Calculated properties

a free neutral La atom, lowest spin-unrestricted state found / scalar-relativistic LDA / net number of unpaired spins 1
neutral Ca atom interacting with a neutral Ti atom in vacuum, lowest electronic state found, spin-unrestricted / scalar-relativistic r2SCAN / net number of unpaired spins (0.2 Å apart) 0.00 / net number of unpaired spins (0.25 Å apart) 2 / net number of unpaired spins (0.3 Å apart) 2 / net number of unpaired spins (0.35 Å apart) 2 / net number of unpaired spins (0.4 Å apart) 0.00 / net number of unpaired spins (0.45 Å apart) 0.00